AgAuZn2 (space group Cm); r2SCAN meta-GGA; density of states at the Fermi level with spin-orbit coupling 0.23 per eV per atom
CuPdSnS4 (space group Imma); r2SCAN meta-GGA; density of states at the Fermi level with spin-orbit coupling 0.27 per eV per atom
WNi9Sn2 (space group P4/mmm); r2SCAN meta-GGA; density of states at the Fermi level with spin-orbit coupling 0.83 per eV per atom
Ca2PdCuSb2 (space group P-6m2); r2SCAN meta-GGA; density of states at the Fermi level with spin-orbit coupling 0.29 per eV per atom
Mg2Rh3Sb2 (space group R3m); r2SCAN meta-GGA; density of states at the Fermi level with spin-orbit coupling 0.19 per eV per atom
CsNpRuS3 (space group P21/m); r²SCAN+rVV10; density of states at the Fermi level with spin-orbit coupling 0.20 per eV per atom
CuAu4Zn2Sn (space group R-3m); r2SCAN meta-GGA; density of states at the Fermi level with spin-orbit coupling 0.29 per eV per atom
Sc4RuRh2Sn (space group R-3m); r2SCAN meta-GGA; density of states at the Fermi level with spin-orbit coupling 0.37 per eV per atom
CaScTe2 (space group R-3m); r²SCAN+rVV10; density of states at the Fermi level with spin-orbit coupling 0.56 per eV per atom
La2Cu4AuGa3 (space group P-4m2); r2SCAN meta-GGA; density of states at the Fermi level with spin-orbit coupling 0.57 per eV per atom
Mg4Ag2Au3 (space group C2/m); r2SCAN meta-GGA; density of states at the Fermi level with spin-orbit coupling 0.28 per eV per atom
Sc4ZrPt5 (space group P4/mmm); r2SCAN meta-GGA; density of states at the Fermi level with spin-orbit coupling 0.66 per eV per atom; E_coh with spin-orbit coupling 5.95 eV per atom
AuAsTeO6 (space group P-31c); r2SCAN meta-GGA; density of states at the Fermi level with spin-orbit coupling 0.11 per eV per atom
SrPt2B (space group P6222); r2SCAN meta-GGA; density of states at the Fermi level with spin-orbit coupling 0.48 per eV per atom
Bi25TiO39 (space group P1); r²SCAN+U; density of states at the Fermi level with spin-orbit coupling 0.14 per eV per atom
MnPd2Pt9 (space group P4/mmm); r2SCAN meta-GGA; density of states at the Fermi level with spin-orbit coupling 1.30 per eV per atom